Computed values

Q: What does r2SCAN give for NaBa4Sb3O12 (Im-3m)?
A: The magnetic moment is 0.00 μB per atom.

Task: estimate the r2SCAN result for Rb2LiYSb2 (P-4m2).
Answer: magnetic moment 0.00 μB per atom

Q: What does r2SCAN+rVV10 give for Y2Ni2BeGe2 (I4/mmm)?
A: The magnetic moment is 0.12 μB per atom.

Q: What does r2SCAN give for CsCr5Te2Se6 (C2/m)?
A: The magnetic moment is 1.07 μB per atom.

Task: estimate the PBE result for zinc-blende MgTe.
Answer: magnetic moment 0.00 μB per atom

Q: What does r2SCAN give for Zn2PN3 (Cmc21)?
A: The magnetic moment is 0.00 μB per atom.

Q: What does r2SCAN give for Ca4Ni2CuC5 (C2/m)?
A: The magnetic moment is 0.00 μB per atom.

Q: What does HSEsol give for MgCd4S5 (I-4)?
A: The magnetic moment is 0.00 μB per atom.

Task: estimate the vdW-DF3-opt2 result for KSbO (P2_1/m).
Answer: magnetic moment 0.00 μB per atom

Task: estimate the r2SCAN result for LuTaO4 (P4/nbm).
Answer: magnetic moment 0.00 μB per atom

Q: What does r2SCAN give for Rb2SrWO5 (Cmcm)?
A: The magnetic moment is 0.00 μB per atom.

Task: estimate the r2SCAN result for MgMnNi4 (F-43m).
Answer: magnetic moment 0.99 μB per atom

Q: What does r2SCAN give for KNaF2 (Fd-3m)?
A: The magnetic moment is 0.00 μB per atom.

Task: estimate the r2SCAN+U result for ZnMnO2 (I-42d).
Answer: magnetic moment 0.00 μB per atom

Task: estimate the r2SCAN+rVV10 result for MgIrO3 (R-3) (remark: the magnetic order is undecided).
Answer: magnetic moment 0.20 μB per atom

Q: What does HSE06 give for LuZnON (P4/nmm)?
A: The magnetic moment is 0.00 μB per atom.

Q: What does r2SCAN give for tetragonal CsN3 (I4/mcm)?
A: The magnetic moment is 0.00 μB per atom.

Q: What does PBE give for Li3BSe3 (P6_3/m)?
A: The magnetic moment is 0.00 μB per atom.

Q: What does r2SCAN give for Ca3As2 (P-3m1)?
A: The magnetic moment is 0.00 μB per atom.

Q: What does r2SCAN+rVV10 give for ThS2I2 (C2/m)?
A: The magnetic moment is 0.00 μB per atom.

Task: estimate the r2SCAN result for kieserite-type MgSeO4·H2O (C2/c).
Answer: magnetic moment 0.00 μB per atom

Q: What does r2SCAN+rVV10 give for CuNiF6 (R-3) (remark: the magnetic order is undecided)?
A: The magnetic moment is 0.12 μB per atom.

Task: estimate the rev-vdW-DF2 result for LiBa2Ca2N3 (P3m1).
Answer: magnetic moment 0.00 μB per atom

Q: What does r2SCAN give for CoVO4 (Fmm2) (remark: the magnetic order is undecided)?
A: The magnetic moment is 0.03 μB per atom.